Simulation summary

Formula  Space group  Theory  Bulk modulus B0 [GPa]
triclinic Ti2SrF11  P-1, triclinic  r2SCAN meta-GGA  30
V2Ru3In  P4/mmm  r2SCAN meta-GGA  210
Ni2SnSb  Pmmn  r2SCAN meta-GGA  128
monoclinic SrMo2O16P4  P21/c, monoclinic  r2SCAN+U  79
tetragonal Zn2Ni9V  P4/mmm, tetragonal  r2SCAN meta-GGA  208
tetragonal SnAu2Sr5  I4/mcm, tetragonal  r2SCAN meta-GGA  31
cubic ZnCd3O4  P-43m, cubic  r2SCAN meta-GGA  117
orthorhombic SrBaSi2  Amm2, orthorhombic  r2SCAN meta-GGA  40
monoclinic Zr5HfP6  C2/m, monoclinic  r2SCAN meta-GGA  143
L21 InAg2Gd  -  r2SCAN meta-GGA  83
Mg2Mn3O8  P63mc  r2SCAN+U  158
CuCo2FeCr8S16  R3m  r2SCAN meta-GGA  94